Computed values

Within r2SCAN+rVV10, the band of the antisymmetric deformation of CH3 bonded to C (6 modes per cell) at the reacting site after the step O-HfCl3* + tBuOH → O-HfCl2(OtBu)* + HCl (earlier: HfCl4 binds at O-H and loses Cl as HCl) on α-cristobalite SiO$_2$(101) surface with 4.9 single silanol groups per nm² (cell area 1.6 nm²) (remark: such values missed their lab check in r2SCAN+rVV10; the product may have lower forms) is found to have a harmonic band position averaged over modes with intensities as weights of 1495 1/cm and a harmonic band position after H → D exchange of 1071 1/cm.